Computed values

| Crystal | Space group | Case | Functional | Remark | Result | lab value |
|---|---|---|---|---|---|---|
| nickel (Ni) | No. 225 | (112) surface plane, unreconstructed (111) vicinal | r²SCAN+rVV10 on rescaled PBEsol geometries | not checked against measurements | specific surface energy 2.8 J/m² | Ni (Fm-3m): mean surface energy = 2.28 J/m² (solid-vapor surface) |
| a free-standing (111) film of 5 cation layers cut from non-polar orthorhombic (Pbcn) HfO2 | - | indexed on a 4.9 × 5.7 × 5.2 Å cell, at +3% biaxial strain, bare | r²SCAN+rVV10 | not checked against measurements; it may have no barrier to the lower form; only metastable | specific surface energy (mean of both faces, relative to the equally strained crystal) 1.7 J/m²; energy relative to the unstrained bulk monoclinic (P21/c) phase 723.2 meV per cation; ΔE above the lowest-energy configuration found for the same film 75 meV per cation; absolute vacuum-level difference between the two surfaces 0.00 eV | - |
| a free-standing (100) film of 8 cation layers cut from rock salt (Fm-3m) GaN | - | 2×2 cell, with 2 H2O taken up on each face per 36 Å² cell | LDA on r²SCAN+rVV10 geometries | the same calculation in r2SCAN+rVV10 missed its lab check; it may have no barrier to the lower form; only metastable | specific surface energy (mean of both faces, relative to the crystal and free H2O at 0 K) -1.4 J/m²; E$_{ads}$ per H$_2$O on the clean slab (negative if exothermic) -2.968 eV | - |
| unsupported (011) nanosheet comprising 8 cationic layers of m-Hf$_{0.5}$Zr$_{0.5}$O$_2$ (P21/c) | - | alternating Hf and Zr planes, 3 HF adsorbed per 38 Å² cell on each surface | PBEsol on r²SCAN+rVV10 geometries | not checked against measurements | specific surface energy (mean of both faces, relative to the crystal and free HF at 0 K) -0.9 J/m²; relative energy ΔE taking the bulk m-phase (P21/c) and isolated HF at 0 K as zero -253.5 meV per cation; E$_{ads}$ per HF on the clean slab (negative if exothermic) -1.895 eV | - |
| free-standing (100) film of 6 cation layers cut from body-centred tetragonal (P42/mnm) ZnO | - | indexing cell 5.5 × 5.5 × 3.3 Å, surface cell 2×1, H$_2$O coverage per face: 4 per 36 Å² | PBEsol on r²SCAN+rVV10 geometries | the same calculation in r2SCAN+rVV10 missed its lab check | specific surface energy (mean of both faces, relative to the crystal and free H2O at 0 K) -1.1 J/m²; E$_{ads}$ per H$_2$O on the clean slab (negative if exothermic) -0.969 eV | - |
| isolated slab with 5 metal-atom layers built from bulk antipolar Pbca ZrO$_2$ in the (211) orientation | - | indexed with a = 10.1 Å, b = 5.3 Å, c = 5.1 Å, clean slab biaxially strained by +1.5% | r²SCAN on r²SCAN+rVV10 geometries | not checked against measurements; it may have no barrier to the lower form; only metastable | specific surface energy (mean of both faces, relative to the equally strained crystal) 1.3 J/m²; energy relative to the unstrained bulk monoclinic (P21/c) phase 435.0 meV per cation; absolute vacuum-level difference between the two surfaces 0.00 eV | - |
| titanium nitride (TiN) | No. 225 | (112) surface plane, unreconstructed Ti-ended (111) vicinal, 2nd-lowest-energy edge termination (PBEsol, midway μ), minimum coordination 3 on Ti, off-stoichiometry of +0.33 N per step period relative to bulk and terraces | r²SCAN+rVV10 on rescaled PBEsol geometries | not checked against measurements; run without spin, though a magnetic state lies lower | specific surface energy (chemical potentials midway between the pure elements' limits) 3.7 J/m² | - |